formula	case	theory	remark	core-level Ta 4f7/2 binding-energy shift (relative to the substrate's own line) [eV]
clean, distorted cubic TaN(100) surface	surface Ta atom (bonded to 5 N, and to Cl of the adsorbate; 0.6 Å below the adsorbate-free surface's top heavy atom; one of 2 alike) beside intact adsorbed AlCl3, adsorbed at a surface density of 0.65 × 10¹⁴ per cm²	RPBE ΔSCF on r2SCAN+rVV10 geometries	its lab check passed, but had no case like this; the thin slab distorts; the surface is metastable, as it has a lower form; the slab is probably too thin, so it may be 0.4 eV off	-0.13